{"formula": "bond-breaking step HCOOH* → HCOO* + hydrogen adatom on molybdenum (110) with a preadsorbed C₆H₆ density of 1.7 nm⁻²", "case": "simulation cell of 1.75 nm² in the surface plane", "xc": "RPBE//rev-vdW-DF2", "remark": "not checked against measurements", "reaction energy for separately adsorbed reactants and products [eV]": -0.96}
{"formula": "ferroelectric orthorhombic HfO₂", "case": "C_{O}-N_{O} pair, lowest-energy structure taken separately for each charge", "xc": "r²SCAN", "remark": "the supercell may bias an open shell's anisotropy; not checked against measurements", "dE_f/dε for biaxial strain in the (001) plane, tension positive, q = 0 [meV/%]": -321, "strain coefficient of the formation energy for uniaxial stress along [100], tension positive, charge state q = 0 [meV/%]": -128}
{"formula": "a-InGaO (In:Ga = 1:1)", "case": "Ga atom (bonded to 4 O; 2.50 Å from the defect) at interstitial H (charge +1; as a hydroxyl; nearest metals Ga at 2.5 Å, In at 2.7 Å, In at 2.7 Å, Ga at 2.8 Å and In at 3.1 Å)", "xc": "r²SCAN", "remark": "not checked against measurements; a learned potential made the glass; without the cell's charged background, about 0.2 eV higher per unit of positive charge; with the core hole its sign may differ", "Ga 1s XPS binding energy shift (initial-state approximation) referenced to the mean of all Ga sites in the defect-free film [eV]": 0.02, "initial-state Ga 1s core-level shift (CLS) from the same atom's binding energy in the pristine structure [eV]": 0.10}
{"formula": "low-density amorphous structure of InGaZnO₄ at 5.24 grams per cubic centimetre", "case": "In atom (bonded to 5 O; 3.31 Å from the defect) at an O vacancy with one H 2.5 Å away (charge -1; as H on metal; the missing O was bonded to 1 In and 2 Zn; the metals nearest to the vacant site are Zn at 1.2 Å, In at 1.9 Å, Zn at 2.8 Å, Ga at 3.1 Å and Ga at 3.4 Å)", "xc": "r²SCAN", "remark": "such values missed their lab check, which had only other elements; a learned potential made the glass; metals trap two of the electrons, and in HSE06 such forms are almost never as stable as charge +1", "¹¹⁵In quadrupolar coupling constant C_Q [MHz]": 41, "asymmetry η_Q of the quadrupole coupling tensor": 0.51}
{"formula": "second transition state in the aqueous cleavage of the Si-Si bond of SiF-Si at a corner of a ten-atom cage cut from silicon and capped with H, as on a (111) face (a cluster model of silicon) by NH2O⁻", "case": "3 further explicit waters, etchant at 1 mol/L, associative path; at this point: Si-O forms and Si-Si breaks", "xc": "B3LYP-D4/C-PCM", "distance between the central Si and the leaving Si [Å]": 4.700, "magnitude of the imaginary wavenumber [1/cm]": 49, "silicon–oxygen separation along the forming bond [Å]": 3.063, "angle θ between the incipient bond and the bond to the leaving group (LG) [°]": 45}
{"formula": "inward diffusion of S at the N-terminated ε-TaN(10-11) surface", "case": "1.2 S atoms/nm², from its most stable site on the surface to that 2.15 to 4.3 Å deep", "xc": "BEEF-vdW + harmonic transition-state theory on rescaled rev-vdW-DF2 geometries and vibrations", "remark": "not checked against measurements; rough, as the saddle is mainly a motion of other atoms; the saddle leads to a state with a displaced host atom", "lg(k/s⁻¹) at 200 °C": -91.0, "lg(k/s⁻¹) at 300 °C": -73.0, "lg(k/s⁻¹) at 400 °C": -60.3}
{"formula": "aqueous cleavage of the Si-O bond of Si(OH)-O at a corner of the cube Si8O12, whose other corners bear H (a cluster model of SiO2) by HF2⁻", "case": "3 additional explicit water molecules, 1 M etchant, associative mechanism", "xc": "PBE0-D3(BJ)/SMD//B3LYP-D4", "remark": "this method missed its lab check", "ΔG_RC relative to isolated reactants (T = 25 °C) [kJ mol⁻¹]": 15.5, "relative Gibbs energy of TS1 (Si-F formation, 25 °C, separated reactants taken as zero) [kJ mol⁻¹]": 57.1, "Gibbs free energy change for forming the intermediate adduct from the separated reactants at 25 °C [kJ mol⁻¹]": 41.4, "ΔG(TS2, Si–O cleavage + H transfer) vs. separated reactants at 25 °C [kJ mol⁻¹]": 59.7, "Gibbs free energy change from the separated reactants to the product complex at 25 °C [kJ mol⁻¹]": 9.4}
{"formula": "SiH₂I₂ adsorbed on the N(CH₃)₂-precovered Si-terminated NbSi₂(101̄2) surface (3.9 N(CH₃)₂/nm²)", "case": "simulation cell of 1.53 nm² in the surface plane", "xc": "optB88-vdW//rev-vdW-DF2", "remark": "the same calculation in rev-vdW-DF2 missed its lab check on clean surfaces; an adsorbed state may be short-lived; it may split as it lands", "adsorption energy (negative values indicate binding) [eV]": -0.51}
{"formula": "YAG (Y₃Al₅O₁₂)", "case": "Re_{Al}, substitutional site 16a, coordination number 6 with O ligands, mean bond length at the site 1.92 Å", "xc": "G0W0 from r2SCAN + r2SCAN relaxation energies", "remark": "spin-orbit coupling matters here, and is left out; less sure for a partly filled d or f shell; a charge may not be stable; the host's gap may be too narrow; not converged with the cell's size; not checked against measurements", "(-/2-) level relative to the valence band maximum [eV]": 6.23}
{"formula": "bond-breaking step that turns adsorbed HfH(NH) into adsorbed Hf(NH) plus hydrogen adatom on Hf/N-terminated HfN(100)", "xc": "rev-vdW-DF2", "remark": "this method puts whole depositions too far uphill", "reaction energy for separately adsorbed reactants and products [eV]": 0.77}
{"formula": "orthorhombic titanium silicide TiSi", "sg": "No. 62", "case": "Pᵢ, most favorable position, P surrounded by 4 Ti and 4 Si atoms", "xc": "r²SCAN", "d_min(P-Ti) [Å]": 2.27, "d_min(P-Si) [Å]": 2.41, "P offset from the nearest ideal Ti position [Å]": 1.97}
{"formula": "orthorhombic (Pca2_1) ZrO₂(001) ferroelectric capacitor with Mo(110) electrodes at zero bias", "case": "8 cation planes thick, bcc Mo strained to fit the film, abrupt single-domain model, polarization counted from cubic fluorite, with 1 O removed for each outermost cation at its top interface, polarized away from the top interface", "xc": "RPBE on r2SCAN+rVV10 geometries", "remark": "the same calculation in HSE06 missed its lab check", "electron injection barrier at the electrode from which the polarization points away [eV]": 1.05, "electron injection barrier at the electrode to which the polarization points [eV]": 1.24, "Schottky barrier for holes Φ_Bp (P away from the contact) [eV]": 2.91, "p-type SBH (polarization into the interface) [eV]": 2.72}